Task: estimate the transition-state theory on r²SCAN+rVV10 result for the reaction O-H* + Hf(NEtMe)4 → O-Hf(NEtMe)3* + HNEtMe (Hf(NEtMe)4 = tetrakis(ethylmethylamido)hafnium) at a full inhibitor layer of (dimethylamino)trimethylsilane (bound by SiMe3(NMe2) + H* → SiC3H9* + C2H7N; 2.5 per nm²), less one molecule per cell, on amorphous HfO2 with 6.7 OH per 100 Å² of surface (in-plane cell area 1.19 nm², pressure of the gas 10 Pa) (remark: not checked against measurements; crowded by its periodic images; from a constrained structure, not a true saddle; one patch of a glass that a learned potential made; the top may be a constrained point on the way into the layer; with estimated vibrations).
Answer: base-10 logarithm of the unimolecular rate constant from the adsorbed state in s⁻¹ at 250 °C 2.9